First-principles data

Crystal; Space group; Case; Functional; Remark; Electron affinity χ [eV]
ScAlO3; -; (010) film, about 8 Å thick (on the ordered crystal's own axes), with Y for the outermost Sc; HISS+SOC; -; 1.1
BaOsCoO6; P312; (11-20) surface, 10.2 Å film; DFT-PBEsol; -; 5.3
Mo3S2Se4; -; two-dimensional crystal; BLYP; doubtful; 3.6
MgHg4STe4(100) surface; I-4m2; thickness t = 9.1 Å; DFT-HSE06; -; 4.3
PbTe2(001) surface; Pa-3; thickness t = 15.3 Å; DFT-HSE06; -; 3.6
Pb2SnS2Te(11-20) surface; P-3m1; thickness t = 8.5 Å; DFT-HSE06; -; 3.2
TlSe-type KInS2(100) surface; I4/mcm; thickness t = 15.4 Å; MGGAC; -; 3.2
YSeF (yttrium selenide fluoride); P4/nmm; (100) facet, thickness t = 11.5 Å; DFT-HSE06; -; 3.4
Rb2AgRhCl6(10-10) surface; P-3m1; thickness t = 12.0 Å; DFT (LDA); -; 3.7
CaCl2 (calcium dichloride); P42/mnm; (101) facet, thickness t = 3.5 Å; HSEsol; -; 1.9
Cs2TlSb(100) surface; Imm2; thickness t = 9.2 Å; r²SCAN+D3(BJ)-ATM+SOC; -; 1.1
KNa4I5; I4/mmm; (110) surface, 9.8 Å film; DFT-PBEsol; -; 2.1
orthorhombic copper metagermanate; Pmma; two-dimensional crystal, 2 monolayers; rVV10; not the ground state; 6.2
AuTlS2(100) surface; P4/mbm; thickness t = 14.8 Å; r²SCAN+SOC; -; 5.0
Cd2ZnS2Te; P3m1; (11-20) surface, 8.3 Å film; HSE03+SOC; -; 3.8
LiSnBr3; -; neutral Sn vacancy in a sheet, calculated in a cell of 20 atoms; DFT (LDA); doubtful; 5.5
Pb5S2SeTe2(010) surface; C2/m; thickness t = 8.7 Å; DFT (LDA); -; 3.7
Sb6S4Te5; Cm; sheet, 1 layer; rVV10; doubtful; 4.6
MgHgS2; -; thin (010)-oriented layer, slab thickness of about 9 Å, indexed in the ordered cell, Hg atoms nearest the surface replaced with Pb; DFT-r2SCAN; -; 4.5
CsGaP(100) surface; Immm; thickness t = 3.8 Å; DFT-HSE06; -; 1.8
SrTeO4; Pbcn; (001) surface, 7.6 Å film; DFT-r2SCAN; -; 4.1
PdSeO3 (palladium(II) selenite); C2/m; two-dimensional crystal, 3 monolayers; optB86b-vdW; -; 4.7
In4GaAs5; I-4; (100) surface, 19.0 Å film; DFT-HSE06; -; 3.7
Mg2AgInS4(010) surface; Cm; thickness t = 4.1 Å; AM05; -; 3.5
MgAgCl3(10-11) surface; R-3; thickness t = 10.7 Å; r²SCAN+D3(BJ); -; 3.6
RbBaBr3; Pmmn; (100) surface, 12.2 Å film; DFT (LDA); -; 1.9
La2ZnVO6(11-20) surface; R-3; thickness t = 8.4 Å; DFT-PBEsol; -; 3.6
Na4SnSe4(001) surface; P-421c; thickness t = 3.6 Å; DFT-r2SCAN; -; 3.5
Sb4STe5; -; two-dimensional crystal; DFT-r2SCAN; doubtful; 4.2
Zn5SSe2Te2; I-4m2; (100) surface, 4.1 Å film; HISS+SOC; -; 2.9
BaMoO4 (barium molybdate(VI)); P21/m; (001) facet, thickness t = 14.9 Å; DFT-PBEsol; -; 1.7
Pb2SeTe; P2/m; (110) surface, 3.8 Å film; WC; -; 3.7